LaRu$_{2}$GeP(100) surface [I4mm], film 6.2 angstroms in thickness by SG4 => density of states within about 0.2 eV of the Fermi level 0.833 states/eV per atom
Y$_{2}$IrSi(010) surface [Amm2], film 10.3 angstroms in thickness by hybrid DFT (HSE06) => work function 3.63 eV